DFT results

HfGaAl in P4/nmm; LDA; min. optical phonon freq. at Γ (imag. as negative): 71.19 cm^-1